α-Al2O3 (0001) (hydroxylated, bridging OH: 15.3 nm⁻²), C atom (in C4FeO4; bonded to O and Fe; C-O 1.15 Å, C-Fe 1.75 Å; one of 2 alike) of the adsorbed product of the step Fe(CO)5 → Fe(CO)4* + CO, adsorbate coverage of 0.73 per nm² by HSE06 ΔSCF on r²SCAN+rVV10 geometries (remark: its lab check passed, but had no case like this; the product may have lower forms; less sure, as electrons probably drifted into a level that the hole pulls down) => core-level C 1s binding energy (from the vacuum level of the adsorbate-free surface, calibrated to one measured line) 291.61 eV
hydroxylated anatase TiO2(001) surface (4.7 terminal OH/nm²), C atom (in C7H11NTi; bonded to 3 H and N; one of 2 alike) of the adsorbed product of the step O-H* + O-Ti(C5H5)(NMe2)2* → (O)2Ti(C5H5)(NMe2)* + HNMe2 (earlier: TiCp(NMe2)3 binds at O-H and loses NMe2 as HNMe2), adsorbate coverage of 0.78 per nm² by HSE06 ΔSCF on r²SCAN+rVV10 geometries (remark: its lab check passed, but had no case like this; the real surface's full reconstruction is left out; the product may have lower forms) => core-level C 1s binding energy (from the vacuum level of the adsorbate-free surface, calibrated to one measured line) 290.64 eV
Si(100)-(2×1), with one OH and one H on each dimer, and every OH on the same side of the row, C atom (bonded to 2 H, N and C; one of 4 alike) of intact adsorbed Hf(NEtMe)4, coverage 0.42 per nm² by r²SCAN ΔSCF on r²SCAN+rVV10 geometries (remark: its lab check passed, but had no case like this; the surface is metastable, as it has a lower form; at best metastable, as a reacted form is lower) => core-level C 1s binding energy (from the vacuum level of the adsorbate-free surface, calibrated to one measured line) 290.08 eV
hydroxylated m-HfO2(001) at a bridging OH coverage of 7.6 nm⁻², C atom (in C4H12HfN2; bonded to 3 H and N; one of 4 alike) of the adsorbed product of the step O-H* + O-Hf(NMe2)3* → (O)2Hf(NMe2)2* + HNMe2 (earlier: Hf(NMe2)4 binds at O-H and loses NMe2 as HNMe2), adsorbate coverage of 0.95 per nm² by PBEsol ΔSCF on r²SCAN+rVV10 geometries (remark: its lab check passed, but had no case like this; the product may have lower forms) => core-level C 1s binding energy (from the vacuum level of the adsorbate-free surface, calibrated to one measured line) 290.47 eV
α-quartz SiO2(10-10) with 7.6 vicinal silanols per nm², C atom (bonded to 3 H and Al; C-Al 1.98 Å; one of 2 alike) of intact adsorbed AlMe3, coverage 0.76 per nm² by HSE06 ΔSCF on r²SCAN+rVV10 geometries (remark: its lab check passed, but had no case like this) => core-level C 1s binding energy (from the vacuum level of the adsorbate-free surface, calibrated to one measured line) 288.78 eV
clean Mo(110) surface, C atom (bonded to 3 H and N; one of 4 alike) of intact adsorbed SiH2(NMe2)2, adsorbate coverage of 0.89 per nm² by r²SCAN ΔSCF on r²SCAN+rVV10 geometries (remark: its lab check passed, but had no case like this) => core-level C 1s binding energy (from the Fermi level, calibrated to one measured line) 285.81 eV
clean Ru(0001) surface, C atom (bonded to O and S) of intact adsorbed COS, adsorbate coverage of 0.99 per nm² by r²SCAN ΔSCF on r²SCAN+rVV10 geometries (remark: its lab check passed, but had no case like this; at best metastable, as a reacted form is lower) => core-level C 1s binding energy (from the Fermi level, calibrated to one measured line) 286.86 eV
clean Rh(111) surface, C atom (bonded to H, 2 C and Ru; C-C 1.49 to 1.50 Å, C-Ru 2.16 Å) of intact adsorbed RuCp2, adsorbate coverage of 1.01 per nm² by RPBE ΔSCF on r²SCAN+rVV10 geometries (remark: its lab check passed, but had no case like this; partly dissociated, with a bond stretched by over 18%; at best metastable, as a reacted form is lower) => core-level C 1s binding energy (from the Fermi level, calibrated to one measured line) 283.71 eV
AlN(0001), with three F for every four top Al atoms, C atom (bonded to 3 H and Si; one of 2 alike) of intact adsorbed SiMe3(NMe2), coverage 1.00 per nm² by r²SCAN ΔSCF on r²SCAN+rVV10 geometries (remark: its lab check passed, but had no case like this; the slab has an unscreened polarization field; the slab's own field lowers the top's lines by roughly 0.55 eV against the substrate's; a bond of the surface opens) => core-level C 1s binding energy (from the vacuum level of the adsorbate-free surface, calibrated to one measured line) 289.67 eV
bare GaN(10-10), C atom (bonded to 3 H and C) of intact adsorbed Pt(MeCp)Me3, coverage 1.01 per nm² by r²SCAN ΔSCF on r²SCAN+rVV10 geometries (remark: its lab check passed, but had no case like this; partly dissociated, with a bond stretched by over 18%; at best metastable, as a reacted form is lower) => core-level C 1s binding energy (from the vacuum level of the adsorbate-free surface, calibrated to one measured line) 290.10 eV
clean Ta(110) surface, C atom (in CH3; bonded to 3 H, and to 3 Ta of the surface; one of 2 alike) of reacted InMe3 (split into CH3In (on Ta) and 2 × CH3 (on Ta)), adsorbate coverage of 0.81 per nm² by RPBE ΔSCF on r²SCAN+rVV10 geometries (remark: its lab check passed, but had no case like this; other products may be lower) => core-level C 1s binding energy (from the Fermi level, calibrated to one measured line) 284.20 eV
bare β-Ga2O3(010), C atom (in C2H6N; bonded to 3 H and N; one of 2 alike) of the adsorbed product of the step Hf(NMe2)4 → Hf(NMe2)3* + NMe2*, coverage 0.73 per nm² by HSE06 ΔSCF on r²SCAN+rVV10 geometries (remark: its lab check passed, but had no case like this; the surface is metastable, as it has a lower form; the product may have lower forms) => core-level C 1s binding energy (from the vacuum level of the adsorbate-free surface, calibrated to one measured line) 291.24 eV
clean NiAl(110), C atom (in a molecule with no bond to the surface; bonded to 3 H and N; C-N 1.45 Å; one of 2 alike) of intact adsorbed Ta(NMe2)5, adsorbate coverage of 1.08 per nm² by RPBE ΔSCF on r²SCAN+rVV10 geometries (remark: its lab check passed, but had no case like this; the hole is probably overscreened in this small cell; a charge-transfer final state, so the main line may lie higher) => core-level C 1s binding energy (from the Fermi level, calibrated to one measured line) 286.43 eV
bare Cu(111), C atom (bonded to H and 2 C, and to Cu of the surface; one of 2 alike) of intact adsorbed tricarbonyl(1,3-cyclohexadiene)ruthenium, coverage 1.14 per nm² by r²SCAN ΔSCF on r²SCAN+rVV10 geometries (remark: its lab check passed, but had no case like this; partly dissociated, with a bond stretched by over 18%; at best metastable, as a reacted form is lower) => core-level C 1s binding energy (from the Fermi level, calibrated to one measured line) 283.74 eV
Ge(100)-p(2×2) (clean, buckled dimers), C atom (in C4H10Al; bonded to 3 H and C; one of 2 alike) of reacted AlEt3 (split into C4H10Al (on Ge) and C2H5 (on Ge)), adsorbate coverage of 0.78 per nm² by r²SCAN ΔSCF on r²SCAN+rVV10 geometries (remark: its lab check passed, but had no case like this; other products may be lower) => core-level C 1s binding energy (from the vacuum level of the adsorbate-free surface, calibrated to one measured line) 289.34 eV
clean Pd(111) surface, C atom (in C5H5Mg; bonded to H, 2 C and Mg; one of 5 alike) of reacted MgCp2 (split into C5H5Mg (on Pd) and C5H5 (on Pd)), adsorbate coverage of 0.95 per nm² by r²SCAN ΔSCF on r²SCAN+rVV10 geometries (remark: its lab check passed, but had no case like this; other products may be lower; a charge-transfer final state, so the main line may lie higher) => core-level C 1s binding energy (from the Fermi level, calibrated to one measured line) 284.04 eV